DFT results

crystal, system, functional, remark, solution energy E_sol with respect to α-alumina and monoclinic ZrO2 [eV per Al]
free-standing (101) slab of tetragonal (P42/nmc) ZrO2 with 6 cation layers, "indexed on a 3.6 × 3.6 × 5.2 Å cell, with 2 H2O taken up on each face, doped with 2 Al for Zr and 1 O vacancy per 45 Å² cell, dopants in the outermost cation layer", r²SCAN on r²SCAN+rVV10 geometries, not checked against measurements; includes a lasting rearrangement of the host, 0.272